Compound	Method	Result
CH3CHCHC adsorbed on Si-terminated ZrSi2(021) (axes c < a < b)	rev-vdW-DF2	shortest bond from adsorbate C to surface Si 1.87 Å; shortest bond from adsorbate C to surface Zr 2.34 Å; longest C-C bond length within the adsorbate 1.53 Å; longest C-H bond length within the adsorbate 1.11 Å
adsorbed CH₃NCCH₂ on Si-terminated NiSi₂(111)	rev-vdW-DF2	shortest bond from adsorbate C to surface Si 1.96 Å; shortest bond from adsorbate C to surface Ni 2.04 Å; shortest bond from adsorbate N to surface Si 1.77 Å; C-H bond length within the adsorbate 1.10 Å; C-C bond length within the adsorbate 1.51 Å; longest C-N bond length within the adsorbate 1.45 Å
cyclo[CH2CH2CH2CHCHCH] adsorbed on Mo/Si-terminated tetragonal MoSi2(110)	rev-vdW-DF2	shortest bond from adsorbate C to surface Si 1.96 Å; shortest bond from adsorbate C to surface Mo 2.23 Å; shortest bond from adsorbate H to surface Mo 2.05 Å; longest C-C bond length within the adsorbate 1.53 Å; C-H bond length within the adsorbate 1.16 Å
CH2NH2 adsorbed on Ni/Si-terminated NiSi(111)	rev-vdW-DF2	shortest bond from adsorbate C to surface Si 1.95 Å; shortest bond from adsorbate N to surface Si 2.05 Å; C-H bond length within the adsorbate 1.10 Å; C-N bond length within the adsorbate 1.50 Å; N-H bond length within the adsorbate 1.03 Å
CH₂NH₂ adsorbed on CoSi₂(110) exposing both Co and Si atoms	rev-vdW-DF2	shortest bond from adsorbate C to surface Si 1.94 Å; shortest bond from adsorbate N to surface Si 1.98 Å; C-H bond length within the adsorbate 1.10 Å; C-N bond length within the adsorbate 1.49 Å; longest N-H bond length within the adsorbate 1.04 Å
CH₃C(C)C(CH₂)CH₃ adsorbed on Ru/Si-terminated CsCl-type RuSi(110)	rev-vdW-DF2	shortest bond from adsorbate C to surface Si 1.85 Å; shortest bond from adsorbate C to surface Ru 2.06 Å; longest C-C bond length within the adsorbate 1.51 Å
CH2CCH adsorbed on Si/Ti-terminated C54-TiSi2(131) (axes a < b < c)	rev-vdW-DF2	shortest bond from adsorbate C to surface Si 1.88 Å; shortest bond from adsorbate C to surface Ti 2.16 Å; longest C-H bond length within the adsorbate 1.13 Å; longest C-C bond length within the adsorbate 1.47 Å
CH3CHCH2 adsorbed on Si-terminated TaSi2(10-12)	rev-vdW-DF2	shortest bond from adsorbate C to surface Si 1.95 Å; shortest bond from adsorbate H to surface Ta 2.20 Å; longest C-H bond length within the adsorbate 1.15 Å; longest C-C bond length within the adsorbate 1.54 Å